Calculations on Ga₃PdLa₂ (P6₃/mmc) with r2SCAN yield a mean Bader charge (La) of 1.18 e, a mean Bader charge (Pd) of -0.96 e and a mean Bader charge (Ga) of -0.47 e.